Within PET-OMat-S (machine-learned potential), Al3Pd2Y in P6/mmm (+1.5% biaxial strain parallel to (10-10)) is found to have a lowest optical phonon at the zone centre (negative if imaginary) of 102.3 cm⁻¹.
Within DFT-HSE06, Ga3InPSb3 in Pmm2 is found to have a calculated smallest direct gap of 0.536 eV.